Computed values

Q: What does HSE06 give for SrAg3Ga intermetallic (I4mm, no. 107)?
A: The calculated E_gap is 0.00 eV.

Task: estimate the r²SCAN result for a F atom occupying an O lattice site (site 1 of 2) in barium molybdenum oxide (Ba3MoO6) (R-3, no. 148) (sublattice concentration 1/24).
Answer: substitution energy E_sub -0.92 eV

Q: What does r²SCAN+D3(BJ) give for TiRuPtAl (P4mm)?
A: The E_f is -0.97 eV per atom.

Q: What does r²SCAN give for La2Rh4GaAs3 (C222)?
A: The a-axis length is 6.019 Å, the b is 18.05 Å and the cell parameter along the c axis is 10.21 Å.

Task: estimate the MACE-MPA-0 (machine-learned potential) result for a neutral P vacancy defect (site 3 of 6) in Al7P6As (R3m, no. 160) (56-atom host supercell, chemical potentials taken from the elemental phases).
Answer: defect formation energy 3.45 eV

Q: What does LDA give for a neutral S vacancy defect (site 1 of 5) in a sheet of ordered Sn0.8Ge0.2SSe (30 atoms per supercell) (remark: doubtful: the moment doesn't fit the electron count, so bands are partly filled on this k-mesh)?
A: The calculated occupied-unoccupied gap is 0.000 eV.

Q: What does PBEsol give for the (001) surface of RbCuTe3 (C2/c) (7.7 Å film) (remark: doubtful)?
A: The WF is 4.77 eV.

Task: estimate the TM result for Ge substituting for Sb in La3SbO3 (C2/m) (25% Ge) (remark: doubtful).
Answer: net spin magnetization integrated over the cell 0.337 μ_B and highest spin moment of any atom 0.063 μ_B

Task: estimate the HSE06 result for the (110) surface of MoIr3Al2 (P4/mmm) (12.2 Å film).
Answer: WF 4.77 eV

Q: What does r²SCAN give for La3Al4Sn2 intermetallic (C2/m, no. 12)?
A: The ρ is 5.327 g/cc, the mean nearest-neighbour distance is 2.820 Å, the a-axis length is 11.91 Å, the b is 4.515 Å, the cell parameter along the c axis is 9.009 Å and the angle β between the conventional lattice vectors a and c is 101.4 degrees.

Task: estimate the EAM (force field) result for Pt8Cu3Ag intermetallic (P-4m2, no. 115) (remark: doubtful: the cell and its end members may not have kept one structure).
Answer: alloy formation enthalpy from the Fd-3m parent compounds Pt2Ag and Pt2Cu 3.639 meV per atom

Task: estimate the HSE06 result for the (110) surface of HfCoNiIn (F-43m) (4.4 Å film) (remark: doubtful: it includes the strain energy of another functional's geometry).
Answer: surface energy 1.95 J m-2